Within r2SCAN+rVV10, orthorhombic antipolar ZrO₂ (space group No. 61, Pbca) containing chromium on 12.5% of its cation sites and charge-balancing oxygen vacancies on 3.12% of its O sites (stress-free, one quasi-random Zr28Cr4O62 cell) is found to have an effective CN of Cr of 5.7, an average bond length lav of Cr of 2.028 Å, an effective CN of Zr of 6.6, an average bond length lav of Zr of 2.138 Å, an effective CN of O of 3.4 and an average bond length lav of O of 2.124 Å.